Calculated properties

TiAl3-type TaGa3, holes by r2SCAN+SOC (remark: The undoped crystal's own electrons and holes change the coefficient by 10 μV/K or more up to 10²¹ per cm³ at 300 K, up to 10²¹ at 600 K and up to 10²¹ at 900 K, and the second set's often at heavier doping and lower temperature too. Those values, of which some even have their sign reversed, hang on the overlap, and on giving electrons and holes the same relaxation time. HSE06 gives these bands no gap) -> absolute Seebeck coefficient S(T = 600 K) at doping level N = 1e+18 cm⁻³ -24 μV/K, absolute Seebeck coefficient S(T = 600 K) at doping level N = 1e+19 cm⁻³ -24 μV/K, absolute Seebeck coefficient S(T = 600 K) at doping level N = 1e+20 cm⁻³ -20 μV/K, absolute Seebeck coefficient S(T = 600 K) at doping level N = 1e+21 cm⁻³ 20 μV/K
HoIrSi3 (space group I4mm), electrons by r2SCAN+SOC (remark: The undoped crystal's own electrons and holes change the coefficient by 10 μV/K or more up to 10²¹ per cm³ at 300 K, up to 10²¹ at 600 K and up to 10²¹ at 900 K, and the second set's often at heavier doping and lower temperature too. Those values, of which some even have their sign reversed, hang on the overlap, and on giving electrons and holes the same relaxation time. In the DFT code and without spin-orbit coupling, HSE06 gives these bands no gap) -> absolute Seebeck coefficient S(T = 600 K) at doping level N = 1e+18 cm⁻³ 3 μV/K, absolute Seebeck coefficient S(T = 600 K) at doping level N = 1e+19 cm⁻³ 3 μV/K, absolute Seebeck coefficient S(T = 600 K) at doping level N = 1e+20 cm⁻³ 3 μV/K, absolute Seebeck coefficient S(T = 600 K) at doping level N = 1e+21 cm⁻³ 2 μV/K
RuSi4P4 (space group P1), conduction-band electrons by r2SCAN+SOC -> absolute Seebeck coefficient S(T = 600 K) at doping level N = 1e+18 cm⁻³ -617 μV/K, absolute Seebeck coefficient S(T = 600 K) at doping level N = 1e+19 cm⁻³ -421 μV/K, absolute Seebeck coefficient S(T = 600 K) at doping level N = 1e+20 cm⁻³ -238 μV/K, absolute Seebeck coefficient S(T = 600 K) at doping level N = 1e+21 cm⁻³ -105 μV/K
C8H6CdClN3O3S (space group P2_1), conduction-band electrons by r2SCAN+SOC (remark: The electrons are so heavy that they may hop rather than move in bands, which the calculation assumes) -> absolute Seebeck coefficient S(T = 600 K) at doping level N = 1e+18 cm⁻³ -786 μV/K, absolute Seebeck coefficient S(T = 600 K) at doping level N = 1e+19 cm⁻³ -587 μV/K, absolute Seebeck coefficient S(T = 600 K) at doping level N = 1e+20 cm⁻³ -388 μV/K, absolute Seebeck coefficient S(T = 600 K) at doping level N = 1e+21 cm⁻³ -182 μV/K
Hg3CdTe4 (space group Pmn21), electrons by r2SCAN+SOC (remark: The undoped crystal's own electrons and holes change the coefficient by 10 μV/K or more up to 10¹⁸ per cm³ at 300 K, up to 10¹⁸ at 600 K and up to 10¹⁹ at 900 K, and the second set's often at heavier doping and lower temperature too. Those values hang on the gap, and on giving electrons and holes the same relaxation time. r2SCAN can close a real gap) -> absolute Seebeck coefficient S(T = 600 K) at doping level N = 1e+18 cm⁻³ -81 μV/K, absolute Seebeck coefficient S(T = 600 K) at doping level N = 1e+19 cm⁻³ -81 μV/K
Ga2SbAs (space group I-42d), electrons by r2SCAN+SOC (remark: The undoped crystal's own electrons and holes change the coefficient by 10 μV/K or more up to 10¹⁸ per cm³ at 900 K, and the second set's often at heavier doping and lower temperature too. Those values hang on the gap, and on giving electrons and holes the same relaxation time. r2SCAN usually makes a gap too narrow. HSE06 gives these bands a gap of 0.97 eV) -> absolute Seebeck coefficient S(T = 600 K) at doping level N = 1e+18 cm⁻³ -278 μV/K, absolute Seebeck coefficient S(T = 600 K) at doping level N = 1e+19 cm⁻³ -206 μV/K, absolute Seebeck coefficient S(T = 600 K) at doping level N = 1e+20 cm⁻³ -140 μV/K
Zn2SnSiAs4 (space group I-42m), holes by r2SCAN+SOC (remark: The undoped crystal's own electrons and holes change the coefficient by 10 μV/K or more up to 10¹⁹ per cm³ at 600 K and up to 10¹⁹ at 900 K, and the second set's often at heavier doping and lower temperature too. Those values, of which some even have their sign reversed, hang on the gap, and on giving electrons and holes the same relaxation time. r2SCAN usually makes a gap too narrow. HSE06 gives these bands a gap of 0.69 eV) -> absolute Seebeck coefficient S(T = 600 K) at doping level N = 1e+18 cm⁻³ 34 μV/K, absolute Seebeck coefficient S(T = 600 K) at doping level N = 1e+19 cm⁻³ 336 μV/K, absolute Seebeck coefficient S(T = 600 K) at doping level N = 1e+20 cm⁻³ 189 μV/K, absolute Seebeck coefficient S(T = 600 K) at doping level N = 1e+21 cm⁻³ 82 μV/K
KNaGeO3 (space group Pna2_1), conduction-band electrons by HSE06+SOC -> absolute Seebeck coefficient S(T = 600 K) at doping level N = 1e+18 cm⁻³ -476 μV/K, absolute Seebeck coefficient S(T = 600 K) at doping level N = 1e+19 cm⁻³ -281 μV/K, absolute Seebeck coefficient S(T = 600 K) at doping level N = 1e+20 cm⁻³ -112 μV/K
LaMg3As3 (space group P6_3/mmc), holes by HSE06+SOC -> absolute Seebeck coefficient S(T = 600 K) at doping level N = 1e+18 cm⁻³ 613 μV/K, absolute Seebeck coefficient S(T = 600 K) at doping level N = 1e+19 cm⁻³ 415 μV/K, absolute Seebeck coefficient S(T = 600 K) at doping level N = 1e+20 cm⁻³ 220 μV/K, absolute Seebeck coefficient S(T = 600 K) at doping level N = 1e+21 cm⁻³ 84 μV/K
HgCd4Te5 (space group R3m), holes by HSE06+SOC -> absolute Seebeck coefficient S(T = 600 K) at doping level N = 1e+18 cm⁻³ 503 μV/K, absolute Seebeck coefficient S(T = 600 K) at doping level N = 1e+19 cm⁻³ 308 μV/K, absolute Seebeck coefficient S(T = 600 K) at doping level N = 1e+20 cm⁻³ 135 μV/K, absolute Seebeck coefficient S(T = 600 K) at doping level N = 1e+21 cm⁻³ 55 μV/K
Ba2Sn3O8 (space group C2/m), conduction-band electrons by r2SCAN+SOC -> absolute Seebeck coefficient S(T = 600 K) at doping level N = 1e+18 cm⁻³ -461 μV/K, absolute Seebeck coefficient S(T = 600 K) at doping level N = 1e+19 cm⁻³ -267 μV/K, absolute Seebeck coefficient S(T = 600 K) at doping level N = 1e+20 cm⁻³ -102 μV/K
SrTiV2O8 (space group C2/m), conduction-band electrons by r2SCAN+SOC -> absolute Seebeck coefficient S(T = 600 K) at doping level N = 1e+18 cm⁻³ -643 μV/K, absolute Seebeck coefficient S(T = 600 K) at doping level N = 1e+19 cm⁻³ -445 μV/K, absolute Seebeck coefficient S(T = 600 K) at doping level N = 1e+20 cm⁻³ -249 μV/K, absolute Seebeck coefficient S(T = 600 K) at doping level N = 1e+21 cm⁻³ -74 μV/K
Ca2BiIrO8 (space group Cmmm), holes by HSE06+SOC -> absolute Seebeck coefficient S(T = 600 K) at doping level N = 1e+18 cm⁻³ 738 μV/K, absolute Seebeck coefficient S(T = 600 K) at doping level N = 1e+19 cm⁻³ 539 μV/K, absolute Seebeck coefficient S(T = 600 K) at doping level N = 1e+20 cm⁻³ 341 μV/K, absolute Seebeck coefficient S(T = 600 K) at doping level N = 1e+21 cm⁻³ 146 μV/K
Ba8Bi4H2O (space group I4/mmm), conduction-band electrons by r2SCAN+SOC (remark: The undoped crystal's own electrons and holes change the coefficient by 10 μV/K or more up to 10¹⁸ per cm³ at 600 K and up to 10¹⁹ at 900 K, and the second set's often at heavier doping and lower temperature too. Those values, of which some even have their sign reversed, hang on the gap, and on giving electrons and holes the same relaxation time. r2SCAN usually makes a gap too narrow. HSE06 gives these bands a gap of 0.47 eV) -> absolute Seebeck coefficient S(T = 600 K) at doping level N = 1e+18 cm⁻³ -235 μV/K, absolute Seebeck coefficient S(T = 600 K) at doping level N = 1e+19 cm⁻³ -298 μV/K, absolute Seebeck coefficient S(T = 600 K) at doping level N = 1e+20 cm⁻³ -159 μV/K, absolute Seebeck coefficient S(T = 600 K) at doping level N = 1e+21 cm⁻³ -76 μV/K
beta-BaMo2TeO9, conduction-band electrons by HSE06+SOC (remark: The electrons are so heavy that they may hop rather than move in bands, which the calculation assumes) -> absolute Seebeck coefficient S(T = 600 K) at doping level N = 1e+18 cm⁻³ -813 μV/K, absolute Seebeck coefficient S(T = 600 K) at doping level N = 1e+19 cm⁻³ -614 μV/K, absolute Seebeck coefficient S(T = 600 K) at doping level N = 1e+20 cm⁻³ -416 μV/K, absolute Seebeck coefficient S(T = 600 K) at doping level N = 1e+21 cm⁻³ -213 μV/K
ZnMo2O7 (space group P2_1), holes by HSE06+SOC -> absolute Seebeck coefficient S(T = 600 K) at doping level N = 1e+18 cm⁻³ 804 μV/K, absolute Seebeck coefficient S(T = 600 K) at doping level N = 1e+19 cm⁻³ 605 μV/K, absolute Seebeck coefficient S(T = 600 K) at doping level N = 1e+20 cm⁻³ 408 μV/K, absolute Seebeck coefficient S(T = 600 K) at doping level N = 1e+21 cm⁻³ 214 μV/K
Ba2CaGa2P4 (space group C2/m), conduction-band electrons by r2SCAN+SOC (remark: The undoped crystal's own electrons and holes change the coefficient by 10 μV/K or more up to 10¹⁸ per cm³ at 600 K and up to 10¹⁹ at 900 K, and the second set's often at heavier doping and lower temperature too. Those values hang on the gap, and on giving electrons and holes the same relaxation time. r2SCAN usually makes a gap too narrow. HSE06 gives these bands a gap of 0.86 eV) -> absolute Seebeck coefficient S(T = 600 K) at doping level N = 1e+18 cm⁻³ -345 μV/K, absolute Seebeck coefficient S(T = 600 K) at doping level N = 1e+19 cm⁻³ -355 μV/K, absolute Seebeck coefficient S(T = 600 K) at doping level N = 1e+20 cm⁻³ -183 μV/K, absolute Seebeck coefficient S(T = 600 K) at doping level N = 1e+21 cm⁻³ -29 μV/K
ZrNbO4F (space group P2221), electrons by HSE06+SOC -> absolute Seebeck coefficient S(T = 600 K) at doping level N = 1e+18 cm⁻³ -746 μV/K, absolute Seebeck coefficient S(T = 600 K) at doping level N = 1e+19 cm⁻³ -547 μV/K, absolute Seebeck coefficient S(T = 600 K) at doping level N = 1e+20 cm⁻³ -350 μV/K, absolute Seebeck coefficient S(T = 600 K) at doping level N = 1e+21 cm⁻³ -164 μV/K
wurtzite MgTe, conduction-band electrons by HSE06+SOC -> absolute Seebeck coefficient S(T = 600 K) at doping level N = 1e+18 cm⁻³ -370 μV/K, absolute Seebeck coefficient S(T = 600 K) at doping level N = 1e+19 cm⁻³ -185 μV/K, absolute Seebeck coefficient S(T = 600 K) at doping level N = 1e+20 cm⁻³ -94 μV/K
SrCaHf2O6 (space group Imm2), holes by HSE06+SOC -> absolute Seebeck coefficient S(T = 600 K) at doping level N = 1e+18 cm⁻³ 785 μV/K, absolute Seebeck coefficient S(T = 600 K) at doping level N = 1e+19 cm⁻³ 587 μV/K, absolute Seebeck coefficient S(T = 600 K) at doping level N = 1e+20 cm⁻³ 391 μV/K, absolute Seebeck coefficient S(T = 600 K) at doping level N = 1e+21 cm⁻³ 211 μV/K
Ba4SrO5 (space group I4/m), conduction-band electrons by r2SCAN+SOC -> absolute Seebeck coefficient S(T = 600 K) at doping level N = 1e+18 cm⁻³ -609 μV/K, absolute Seebeck coefficient S(T = 600 K) at doping level N = 1e+19 cm⁻³ -411 μV/K, absolute Seebeck coefficient S(T = 600 K) at doping level N = 1e+20 cm⁻³ -220 μV/K, absolute Seebeck coefficient S(T = 600 K) at doping level N = 1e+21 cm⁻³ -67 μV/K
CaGaSn (space group P63/mmc), electrons by HSE06+SOC -> absolute Seebeck coefficient S(T = 600 K) at doping level N = 1e+18 cm⁻³ -24 μV/K, absolute Seebeck coefficient S(T = 600 K) at doping level N = 1e+19 cm⁻³ -24 μV/K, absolute Seebeck coefficient S(T = 600 K) at doping level N = 1e+20 cm⁻³ -27 μV/K, absolute Seebeck coefficient S(T = 600 K) at doping level N = 1e+21 cm⁻³ -35 μV/K
Y2WO6 (space group P2/c), holes by HSE06+SOC (remark: The holes are so heavy that they may hop rather than move in bands, which the calculation assumes) -> absolute Seebeck coefficient S(T = 600 K) at doping level N = 1e+18 cm⁻³ 806 μV/K, absolute Seebeck coefficient S(T = 600 K) at doping level N = 1e+19 cm⁻³ 608 μV/K, absolute Seebeck coefficient S(T = 600 K) at doping level N = 1e+20 cm⁻³ 410 μV/K, absolute Seebeck coefficient S(T = 600 K) at doping level N = 1e+21 cm⁻³ 214 μV/K
Sr3Cu2Sc2O5S2 (space group I4/mmm), holes by r2SCAN+SOC -> absolute Seebeck coefficient S(T = 600 K) at doping level N = 1e+18 cm⁻³ 694 μV/K, absolute Seebeck coefficient S(T = 600 K) at doping level N = 1e+19 cm⁻³ 496 μV/K, absolute Seebeck coefficient S(T = 600 K) at doping level N = 1e+20 cm⁻³ 298 μV/K, absolute Seebeck coefficient S(T = 600 K) at doping level N = 1e+21 cm⁻³ 106 μV/K
Cu2Al2Te3S (space group C2), holes by HSE06+SOC -> absolute Seebeck coefficient S(T = 600 K) at doping level N = 1e+18 cm⁻³ 562 μV/K, absolute Seebeck coefficient S(T = 600 K) at doping level N = 1e+19 cm⁻³ 368 μV/K, absolute Seebeck coefficient S(T = 600 K) at doping level N = 1e+20 cm⁻³ 204 μV/K, absolute Seebeck coefficient S(T = 600 K) at doping level N = 1e+21 cm⁻³ 102 μV/K
Sr3WN4 (space group Pmn21), holes by HSE06+SOC -> absolute Seebeck coefficient S(T = 600 K) at doping level N = 1e+18 cm⁻³ 740 μV/K, absolute Seebeck coefficient S(T = 600 K) at doping level N = 1e+19 cm⁻³ 542 μV/K, absolute Seebeck coefficient S(T = 600 K) at doping level N = 1e+20 cm⁻³ 347 μV/K, absolute Seebeck coefficient S(T = 600 K) at doping level N = 1e+21 cm⁻³ 179 μV/K
K3Cu3P2 (space group R-3m), holes by r2SCAN+SOC (remark: The undoped crystal's own electrons and holes change the coefficient by 10 μV/K or more up to 10¹⁸ per cm³ at 900 K, and the second set's often at heavier doping and lower temperature too. Those values hang on the gap, and on giving electrons and holes the same relaxation time. r2SCAN usually makes a gap too narrow. HSE06 gives these bands a gap of 2.08 eV) -> absolute Seebeck coefficient S(T = 600 K) at doping level N = 1e+18 cm⁻³ 740 μV/K, absolute Seebeck coefficient S(T = 600 K) at doping level N = 1e+19 cm⁻³ 542 μV/K, absolute Seebeck coefficient S(T = 600 K) at doping level N = 1e+20 cm⁻³ 346 μV/K, absolute Seebeck coefficient S(T = 600 K) at doping level N = 1e+21 cm⁻³ 168 μV/K
Na2TiGeO5 (space group P4/nmm), conduction-band electrons by HSE06+SOC -> absolute Seebeck coefficient S(T = 600 K) at doping level N = 1e+18 cm⁻³ -794 μV/K, absolute Seebeck coefficient S(T = 600 K) at doping level N = 1e+19 cm⁻³ -596 μV/K, absolute Seebeck coefficient S(T = 600 K) at doping level N = 1e+20 cm⁻³ -398 μV/K, absolute Seebeck coefficient S(T = 600 K) at doping level N = 1e+21 cm⁻³ -203 μV/K
Zn2Ge2As3P (space group C2), holes by r2SCAN+SOC (remark: The undoped crystal's own electrons and holes change the coefficient by 10 μV/K or more up to 10¹⁸ per cm³ at 900 K, and the second set's often at heavier doping and lower temperature too. Those values hang on the gap, and on giving electrons and holes the same relaxation time. r2SCAN usually makes a gap too narrow. HSE06 gives these bands a gap of 1.30 eV) -> absolute Seebeck coefficient S(T = 600 K) at doping level N = 1e+18 cm⁻³ 553 μV/K, absolute Seebeck coefficient S(T = 600 K) at doping level N = 1e+19 cm⁻³ 360 μV/K, absolute Seebeck coefficient S(T = 600 K) at doping level N = 1e+20 cm⁻³ 190 μV/K, absolute Seebeck coefficient S(T = 600 K) at doping level N = 1e+21 cm⁻³ 77 μV/K
BaSrZrSnO6 (space group F-43m), holes by HSE06+SOC -> absolute Seebeck coefficient S(T = 600 K) at doping level N = 1e+18 cm⁻³ 802 μV/K, absolute Seebeck coefficient S(T = 600 K) at doping level N = 1e+19 cm⁻³ 604 μV/K, absolute Seebeck coefficient S(T = 600 K) at doping level N = 1e+20 cm⁻³ 406 μV/K, absolute Seebeck coefficient S(T = 600 K) at doping level N = 1e+21 cm⁻³ 210 μV/K
half-Heusler ScPdSb, holes by r2SCAN+SOC (remark: The undoped crystal's own electrons and holes change the coefficient by 10 μV/K or more up to 10¹⁸ per cm³ at 300 K, up to 10¹⁹ at 600 K and up to 10²⁰ at 900 K, and the second set's often at heavier doping and lower temperature too. Those values hang on the gap, and on giving electrons and holes the same relaxation time. HSE06 gives these bands a gap of 0.40 eV) -> absolute Seebeck coefficient S(T = 600 K) at doping level N = 1e+18 cm⁻³ 81 μV/K, absolute Seebeck coefficient S(T = 600 K) at doping level N = 1e+19 cm⁻³ 202 μV/K, absolute Seebeck coefficient S(T = 600 K) at doping level N = 1e+20 cm⁻³ 172 μV/K, absolute Seebeck coefficient S(T = 600 K) at doping level N = 1e+21 cm⁻³ 61 μV/K
α-NaFeO2-type KBiS2, holes by r2SCAN+SOC (remark: The undoped crystal's own electrons and holes change the coefficient by 10 μV/K or more up to 10¹⁸ per cm³ at 900 K, and the second set's often at heavier doping and lower temperature too. Those values hang on the gap, and on giving electrons and holes the same relaxation time. r2SCAN usually makes a gap too narrow. HSE06 gives these bands a gap of 1.54 eV) -> absolute Seebeck coefficient S(T = 600 K) at doping level N = 1e+18 cm⁻³ 842 μV/K, absolute Seebeck coefficient S(T = 600 K) at doping level N = 1e+19 cm⁻³ 644 μV/K, absolute Seebeck coefficient S(T = 600 K) at doping level N = 1e+20 cm⁻³ 445 μV/K, absolute Seebeck coefficient S(T = 600 K) at doping level N = 1e+21 cm⁻³ 245 μV/K